Calculated properties

## Pnna GeAsSe(001) on Pnma SrCO3(101)
r²SCAN+rVV10 with HSE06 band edges results
valence-band offset (GeAsSe minus SrCO3): 0.91 eV
conduction-band offset (GeAsSe minus SrCO3): -3.21 eV

## TaC (100) contact to 1L BiOBr
r²SCAN+rVV10 with HSE06 band edges results
remark: this method failed a lab check: a barrier's change between two contacts, against spectra
E_F − E_v at the interface: 3.685 eV

## film of largely disordered Tc3Ba on ZrO2, with 7 O/nm² at the interface
r²SCAN results
remark: a learned potential made the glass
Φ_m of the separated electrode: 2.601 eV

## film of crystalline Ti3HfC4 on HfSiO4, with 7 O/nm² at the interface
r²SCAN with HSE06 band edges results
remark: a learned potential made the glass; doubtful
E_F − E_v at the interface: 4.626 eV

## Au3Cu/ZnO (0001) contact
r²SCAN with HSE06 band edges results
remark: this method failed its lab check
E_c − E_F at the interface: 0.41 eV
E_F − E_v at the interface: 2.09 eV

## YRh5/InGaP2 (001) contact
r²SCAN with HSE06 band edges results
remark: this method failed its lab check
E_c − E_F at the interface: 0.85 eV
E_F − E_v at the interface: 0.88 eV

## V2C on AlGaN2(0001)
r²SCAN with HSE06 band edges results
remark: this method failed its lab check
E_c − E_F at the interface: 0.56 eV
E_F − E_v at the interface: 3.62 eV

## P63mc CdSe(11-20) on I4/mmm Ba4Sb2O(101)
r²SCAN+rVV10 results
work of interfacial separation: 0.92 J/m^2
shortest distance across the interface: 2.17 Å
interface dipole: 2.44 eV

## tetragonal MnIr (110)/trigonal La2O3 (01-11)
r²SCAN+rVV10 results
remark: this method failed a lab check: work of separation
work of interfacial separation: 1.50 J/m^2

## monolayer BiOBr on Fe(110)
r²SCAN+rVV10 results
W_ad (unrelaxed): 0.626 J/m^2
equilibrium interlayer distance d_eq: 2.455 Å
contact work function: 5.040 eV
vacuum level change (sheet-covered minus bare surface): -0.756 eV

## crystalline Ti3Zr on amorphous Al2O3 with 7 O/nm² between them
r²SCAN with HSE06 band edges results
remark: a learned potential made the glass; doubtful
E_F − E_v at the interface: 5.151 eV

## BiScO3/PbHfO3 grown on PbHfO3(001)
a dielectric-dependent hybrid + spin-orbit coupling results
valence-band offset (BiScO3 minus PbHfO3): -0.185 eV
computed bandgap of BiScO3: 3.428 eV
computed bandgap of PbHfO3: 3.484 eV

## cubic TmAu (110)/cubic CrN (100)
r²SCAN+rVV10 results
shortest distance across the interface: 2.26 Å
interface dipole: -0.27 eV

## MgGa2/AlN (000-1) contact
r²SCAN results
interfacial energy γ: 1.61 J/m^2

## tetragonal TiAl (001)/PbFCl-type CaHBr (001)
r²SCAN+rVV10 results
shortest distance across the interface: 2.77 Å
interface dipole: 1.79 eV

## V3Ge on GaSb(001)
r²SCAN results
interfacial energy γ: 1.34 J/m^2

## film of largely disordered BeW on ZrO2, with 2 O/nm² at the interface
r²SCAN results
remark: a learned potential made the glass
Φ_m of the separated electrode: 4.751 eV
W_sep (unrelaxed): 2.897 J/m^2

## PtSeS/BiOBr vdW heterojunction
r²SCAN+rVV10 results
binding energy per unit area: 12.48 meV/Å²
van der Waals gap: 3.422 Å
interface dipole: 0.073 eV

## orthorhombic K2Se3 (100)/trigonal Te (10-10)
r²SCAN+rVV10 results
work of interfacial separation: 0.35 J/m^2
shortest distance across the interface: 2.96 Å
interface dipole: 0.24 eV

## cubic RuAl (110)/orthorhombic Ag2O3 (010)
r²SCAN+rVV10 results
remark: this method failed a lab check: work of separation
work of interfacial separation: 7.07 J/m^2

## tetragonal Ta2Se (001)/cubic Lu2O3 (100)
r²SCAN+rVV10 results
shortest distance across the interface: 1.97 Å
interface dipole: 0.26 eV

## P-6m2 WC(10-11) on P63/mmc MoS2(0001)
r²SCAN+rVV10 with HSE06 band edges results
remark: this method failed a lab check: a barrier's change between two metals on one substrate
E_c − E_F at the interface: 0.56 eV
E_F − E_v at the interface: 0.89 eV

## grossite CaAl4O7 (100)/tetragonal GeO2 (101) heterostructure
r²SCAN+rVV10 with HSE06 band edges results
valence-band offset (CaAl4O7 minus GeO2): 0.27 eV
conduction-band offset (CaAl4O7 minus GeO2): 2.40 eV

## crystalline HfNbC2 on amorphous ZrO2 with 7 O/nm² between them
r²SCAN with HSE06 band edges results
remark: a learned potential made the glass; doubtful
E_F − E_v at the interface: 4.188 eV